First-principles data

Crystal & System & Method & Remark & Si 2p core-level shift with respect to the mean binding energy in the silicon interior [eV] \\
\hline
SiO$_{2}$ on (001) silicon (model 2) & Si atom (bonded to 2 O at 1.64 Å and 2 Si at 2.43 to 2.44 Å; 0.8 Å into the Si from the interface) in a stack & r2SCAN ΔSCF on HSE06 geometries & atoms' shifts narrowly missed their lab check; one small model of the interface; the frozen core made Si's shifts 12% too large in test molecules & 2.06 \\